Calculated properties

methylated amorphous SiO2 (a model of SiOCH), with 2.8 Si-CH3 and 1.4 OH per nm², reaction O-H* + Ru(EtCp)(dmpd) → O-Ru(dmpd)* + EtCpH (Ru(EtCp)(dmpd) = (2,4-dimethylpentadienyl)(ethylcyclopentadienyl)ruthenium), 1.45 nm² cell, gas at 10 Pa | transition-state theory on optB88-vdW//r²SCAN+rVV10 (remark: r2SCAN+rVV10 missed its lab check on sticking probabilities; one patch of a glass that a learned potential made; the slab may have a lower form; with estimated vibrations) | log10 of the rate constant of the reaction from the adsorbed state in s⁻¹ (250 °C): -2.3
clean (0001) facet of Ru, reaction [C6H5N]H* + Ti(NMe2)4 → [C6H5N]Ti(NMe2)3* + HNMe2 (Ti(NMe2)4 = tetrakis(dimethylamido)titanium) at a full inhibitor layer of aniline (bound by aniline → C6H6N* + ½ H2; 1.9 per nm²), 1.57 nm² cell, gas at 10 Pa | transition-state theory on optB88-vdW//r²SCAN+rVV10 (remark: not checked against measurements; with estimated vibrations) | log10 of the rate constant of the reaction from the adsorbed state in s⁻¹ (250 °C): 3.7
amorphous Si3N4 with 4.3 NH2 and 4.3 NH per nm², reaction Hf(NEtMe)4 → HfC12H32N4* (in which the surface's N-Si bond parts; Hf(NEtMe)4 = tetrakis(ethylmethylamido)hafnium), 2.33 nm² cell, gas at 10 Pa | transition-state theory on ωB97M-V//r²SCAN+rVV10 (remark: r2SCAN+rVV10 missed its lab check on sticking probabilities; its edge-sharing tetrahedra may be unusually reactive; one patch of a glass that a learned potential made; other bonds change too; the slab has a lower form; with estimated vibrations) | log10 of the rate constant of the reaction from the adsorbed state in s⁻¹ (250 °C): -0.8
bare TiN(100), reaction [C2F3O2]* + Ru(tmm)(CO)3 → [C2F3O2]Ru(tmm)(CO)2* + CO (Ru(tmm)(CO)3 = tricarbonyl(trimethylenemethane)ruthenium) at a full inhibitor layer of CF3COOH (bound by CF3COOH → C2O2F3* + ½ H2; 5.6 per nm²), 1.78 nm² cell, gas at 10 Pa | transition-state theory on optB88-vdW//r²SCAN+rVV10 (remark: not checked against measurements; from a constrained structure, not a true saddle; its electronic state is in doubt; with estimated vibrations) | log10 of the rate constant of the reaction from the adsorbed state in s⁻¹ (250 °C): -63.1
clean (110) facet of Mo, reaction [C4H9S]* + Mo(NtBu)2(NMe2)2 → NMe2* + [C4H9S]Mo(NtBu)2(NMe2) (Mo(NtBu)2(NMe2)2 = bis(tert-butylimido)bis(dimethylamido)molybdenum) at a full inhibitor layer of butanethiol (bound by BuSH → C4H9S* + ½ H2; 5.9 per nm²), 1.54 nm² cell, gas at 10 Pa | transition-state theory on rev-vdW-DF2//r²SCAN+rVV10 (remark: not checked against measurements; a surface atom is drawn up, over an unknown barrier; an inhibitor lifts off the surface, over an unknown barrier; from a constrained structure, not a true saddle; with estimated vibrations) | log10 of the rate constant of the reaction from the adsorbed state in s⁻¹ (250 °C): -71.1
a-Si₂N₂O surface with 1.7 NH₂ nm⁻², 3.4 OH nm⁻² and 3.4 NH nm⁻², reaction Hf(NMe2)4 → HfC8H24N4(H)* (in which the surface's O-H bond parts, with what it took from the surface in brackets; Hf(NMe2)4 = tetrakis(dimethylamido)hafnium), 1.18 nm² cell, gas at 10 Pa | transition-state theory on rev-vdW-DF2//r²SCAN+rVV10 (remark: this method missed its lab check on sticking probabilities; crowded by its periodic images; from a constrained structure, not a true saddle; its edge-sharing tetrahedra may be unusually reactive; one patch of a glass that a learned potential made; the adsorbed molecule has a nearly broken bond; the slab has a lower form; with estimated vibrations) | log10 of the rate constant of the reaction from the adsorbed state in s⁻¹ (250 °C): 11.0
amorphous Al₂O₃ film surface with an areal OH density of 7.2/nm², reaction C3H7Cl2OSi* + H2 → C3H8Cl2OSi + H* at a full inhibitor layer of trichloro(propyl)silane (bound by Si(nPr)Cl3 + H* → SiC3H7Cl2* + HCl; 2.7 per nm²), 1.11 nm² cell, gas at 10 Pa | transition-state theory on optB88-vdW//r²SCAN+rVV10 (remark: r2SCAN+rVV10 missed its lab check on layers' densities and losses; one patch of a glass that a learned potential made; the slab has a lower form; with estimated vibrations) | log10 of the rate constant of the reaction from the adsorbed state in s⁻¹ (250 °C): -12.0
amorphous HfO₂ film surface with an areal OH density of 6.7/nm², reaction O-H* + MoO2Cl2 → O-MoO2Cl* + HCl at a full inhibitor layer of butanethiol (bound by BuSH + OH* → C4H9S* + H2O; 3.3 per nm²), 1.19 nm² cell, gas at 10 Pa | transition-state theory on rev-vdW-DF2//r²SCAN+rVV10 (remark: not checked against measurements; from a constrained structure, not a true saddle; one patch of a glass that a learned potential made; the top may be a constrained point on the way into the layer; with estimated vibrations) | log10 of the rate constant of the reaction from the adsorbed state in s⁻¹ (400 °C): 5.7
amorphous TiO₂ film surface with an areal OH density of 4.1/nm², reaction O-[C6H11]* + Ru(EtCp)2 → O-Ru(EtCp)* + [C6H11]EtCp (Ru(EtCp)2 = bis(ethylcyclopentadienyl)ruthenium) at a full inhibitor layer of 3-hexyne (bound by hexyne + H* → C6H11*; 2.7 per nm²), less one molecule per cell,, 1.46 nm² cell, gas at 10 Pa | transition-state theory on optB88-vdW//r²SCAN+rVV10 (remark: not checked against measurements; an unconfirmed saddle; one patch of a glass that a learned potential made; with estimated vibrations) | log10 of the rate constant of the reaction from the adsorbed state in s⁻¹ (250 °C): -7.9
Cu₂O(100) with 5.6 bridging OH/nm² (model of native copper oxide), reaction O-H* + Ru(tmm)(CO)3 → O-Ru(CO)3(tmm·H)* (Ru(tmm)(CO)3 = tricarbonyl(trimethylenemethane)ruthenium) at a full inhibitor layer of acetylacetone (enol) (bound by Hacac + OH* → C5H7O2* + H2O; 2.8 per nm²), 1.43 nm² cell, gas at 10 Pa | transition-state theory on HSE06-D3(BJ)//r²SCAN+rVV10 (remark: not checked against measurements; a higher saddle may lie on the way; from a constrained structure, not a true saddle; the true top may be higher; with estimated vibrations) | log10 of the rate constant of the reaction from the adsorbed state in s⁻¹ (250 °C): -16.5
bare W(110), reaction [C5H7O2]* + HfCl4 → Cl* + [C5H7O2]HfCl3* at a full inhibitor layer of acetylacetone (enol) (bound by Hacac → C5H7O2* + ½ H2; 2.7 per nm²), 1.48 nm² cell, gas at 10 Pa | transition-state theory on rev-vdW-DF2//r²SCAN+rVV10 (remark: not checked against measurements; a higher saddle may lie on the way; an unconfirmed saddle; with estimated vibrations) | log10 of the rate constant of the reaction from the adsorbed state in s⁻¹ (250 °C): 1.8
bare Cu(111), reaction [C5H4N]* + Ru(EtCp)2 → EtCp* + [C5H4N]Ru(EtCp)* (Ru(EtCp)2 = bis(ethylcyclopentadienyl)ruthenium) at a full inhibitor layer of pyridine (bound by pyridine → C5H4N* + ½ H2; 4.7 per nm²), 1.48 nm² cell, gas at 10 Pa | transition-state theory on optB88-vdW//r²SCAN+rVV10 (remark: not checked against measurements; from a constrained structure, not a true saddle; with estimated vibrations) | log10 of the rate constant of the reaction from the adsorbed state in s⁻¹ (250 °C): -44.1